| formula | symmetry | case | theory | remark | result |
|---|---|---|---|---|---|
| an extra Na atom in amorphous TiB2 | - | relaxed from the largest voids, mean over sites | PBEsol on r²SCAN geometries | not checked against measurements; a learned potential made the glass; an estimate, as the glass settled further at some sites; the glass settled further at some sites | solution energy relative to bulk Na 1.25 eV |
| interstitially incorporated K in amorphous W2C | - | seeded in the largest open-volume sites and relaxed, site-averaged | RPBE on r²SCAN geometries | not checked against measurements; a learned potential made the glass; an estimate, as the glass settled further at some sites | solution energy relative to bulk K 5.51 eV |
| interstitially incorporated Mg in amorphous Ru72B28 | - | seeded in the largest open-volume sites and relaxed, site-averaged | RPBE on r²SCAN geometries | not checked against measurements; a learned potential made the glass | solution energy relative to bulk Mg 0.73 eV |
| NbN | P-6m2, no. 187 | point defect Na_{Nb} | PBEsol on r²SCAN geometries | not checked against measurements; a structure wasn't relaxed in its final electronic state | heat of solution of sodium (references: bulk Na and bulk Nb) 3.84 eV |
| Pt | Fm-3m, no. 225 | point defect Br_{i}, energetically preferred site, Br with 4 neighboring Pt, referenced to Br2 gas | RPBE on rescaled r²SCAN geometries | not checked against measurements; run without spin, though r2SCAN would give the crystal moments; the small cell strains the interstitial, raising its energy | energy of solution ΔE_sol (ZPE not included) 6.57 eV; dissolution energy with r2SCAN zero-point correction 6.61 eV |
| MoC | P-6m2, no. 187 | point defect Y_{Mo}, Δμi ≤ 0 and vacancy E_f ≥ 0 as the only bounds on the rich limits, no limits from other compounds | PBEsol on r²SCAN geometries | not checked against measurements | dissolution energy of Y from bulk Y (Mo-rich) 3.52 eV; dissolution energy of Y from bulk Y (C-rich) 3.07 eV |
| interstitially incorporated Hf in amorphous Si3N4 | - | q = +3 e, Fermi level in mid-gap, arithmetic mean over the global-minimum sites of the cells | HSE06 on r²SCAN geometries | not checked against measurements; a learned potential made the glass; the guest binds to a flaw of the glass in some cells; charge or spin leaves the guest in some cells | formation energy with μ_Hf set to the energy of an isolated Hf atom -4.82 eV |
| W | Pm-3n | Cl trapped at a vacancy, the lowest of the inequivalent W sites, Cl next to 8 W, including the vacancy's formation, Cl taken from HCl with release of H2 | PBEsol on rescaled r²SCAN geometries | not checked against measurements | energy of solution ΔE_sol (ZPE not included) 4.94 eV; dissolution energy with r2SCAN zero-point correction 4.93 eV |
| Ni2Si | Pnma, no. 62 | point defect Fe_{Ni}, most stable of the symmetry-inequivalent sites, chemical-potential limits from the pure elements or the onset of spontaneous vacancies, other compounds neglected | RPBE on r²SCAN geometries | not checked against measurements | dissolution energy of Fe from bulk Fe (Ni-rich) 0.45 eV; dissolution energy of Fe from bulk Fe (Si-rich) -0.32 eV |
| NbB2 | P6/mmm, no. 191 | point defect Na_{Nb} | DFT-r2SCAN | not checked against measurements; the ideal crystal is unstable in this method | heat of solution of sodium (references: bulk Na and bulk Nb) 1.62 eV |
| Ni3Si | Pm-3m, no. 221 | point defect Pd_{Si}, Δμi ≤ 0 and vacancy E_f ≥ 0 as the only bounds on the rich limits, no limits from other compounds | RPBE on r²SCAN geometries | not checked against measurements | dissolution energy of Pd from bulk Pd (Ni-rich) 1.04 eV; dissolution energy of Pd from bulk Pd (Si-rich) 2.74 eV |
| TaN | P-62m, no. 189 | point defect Si_{N}, Δμi ≤ 0 and vacancy E_f ≥ 0 as the only bounds on the rich limits, no limits from other compounds | RPBE on r²SCAN geometries | not checked against measurements; may not be converged with the cell's size | dissolution energy of Si from bulk Si (Ta-rich) 3.60 eV; dissolution energy of Si from bulk Si (N-rich) 5.57 eV |
| interstitially incorporated Pd in amorphous Cu50Ta50 | - | seeded in the largest open-volume sites and relaxed, site-averaged | RPBE on r²SCAN geometries | not checked against measurements; a learned potential made the glass | solution energy relative to bulk Pd -0.12 eV; E_sol(TS) of the lowest-barrier hop, ref. bulk Pd 1.10 eV |
| excess Tl atom dissolved in porous OSG (SiCOH) at two methyl groups per three Si | - | q = +2 e, Fermi level in mid-gap, arithmetic mean over the global-minimum sites of the cells | r²SCAN+rVV10 on r²SCAN geometries | not checked against measurements; the glass is a bond-switching model | solution energy relative to bulk Tl 4.50 eV; formation energy with μ_Tl set to the energy of an isolated Tl atom 2.15 eV |
| interstitially incorporated Pd in amorphous HfO2 | - | for q = 0, averaged over cells with only the lowest-energy site of each counted | r²SCAN+rVV10 on r²SCAN geometries | not checked against measurements; a learned potential made the glass; the glass settled further in some cells | solution energy relative to bulk Pd 1.32 eV; formation energy with μ_Pd set to the energy of an isolated Pd atom -3.12 eV |
| MoSi2 | I4/mmm, no. 139 | point defect Os_{Mo}, Δμi ≤ 0 and vacancy E_f ≥ 0 as the only bounds on the rich limits, no limits from other compounds | DFT-r2SCAN | not checked against measurements; may not be converged with the cell's size | dissolution energy of Os from bulk Os (Mo-rich) 0.83 eV; dissolution energy of Os from bulk Os (Si-rich) -0.58 eV |
| WN | Pm-3m, no. 221 | point defect Ir_{N}, Δμi ≤ 0 and vacancy E_f ≥ 0 as the only bounds on the rich limits, no limits from other compounds | optB86b-vdW on r²SCAN geometries | not checked against measurements | dissolution energy of Ir from bulk Ir (W-rich) 3.20 eV; dissolution energy of Ir from bulk Ir (N-rich) 4.28 eV |
| V2AlC | P63/mmc, no. 194 | point defect In_{C} | DFT-r2SCAN | not checked against measurements | solution energy of In relative to bulk In and diamond 9.16 eV |
| TiAl3 | I4/mmm | Cd on Ti's site, rich limits set by the pure elements or spontaneous vacancies, ignoring other compounds | optB86b-vdW on r²SCAN geometries | not checked against measurements | dissolution energy of Cd from bulk Cd (Ti-rich) 2.69 eV; dissolution energy of Cd from bulk Cd (Al-rich) 1.08 eV |
| Ti3SiC2 | P63/mmc | Ca on Ti's site, the lowest of the inequivalent sites | optB86b-vdW on r²SCAN geometries | not checked against measurements | heat of solution of calcium (references: bulk Ca and bulk Ti) 3.02 eV |
| interstitial W solute atom in amorphous Si:H with c_H = 10 at.% | - | q = +2 e, Fermi level in mid-gap, arithmetic mean over the global-minimum sites of the cells | r²SCAN+rVV10 on r²SCAN geometries | not checked against measurements; a learned potential made the glass; charge or spin leaves the guest in some cells; an electronic state is unsure | solution energy relative to bulk W 1.09 eV; formation energy with μ_W set to the energy of an isolated W atom -7.26 eV |
| Ti2AlC | P63/mmc | La on Al's site | optB86b-vdW on r²SCAN geometries | not checked against measurements | heat of solution of lanthanum (references: bulk La and bulk Al) 1.84 eV |
| an extra Y atom in amorphous Ni50Zr50 | - | relaxed from the largest voids, mean over sites | RPBE on r²SCAN geometries | not checked against measurements; a learned potential made the glass | solution energy relative to bulk Y 0.72 eV; E_sol(TS) of the lowest-barrier hop, ref. bulk Y 2.04 eV |
| Ta2N | P-31m, no. 162 | point defect Hf_{Ta}, Δμi ≤ 0 and vacancy E_f ≥ 0 as the only bounds on the rich limits, no limits from other compounds | RPBE on r²SCAN geometries | not checked against measurements | dissolution energy of Hf from bulk Hf (Ta-rich) -0.59 eV; dissolution energy of Hf from bulk Hf (N-rich) -1.77 eV |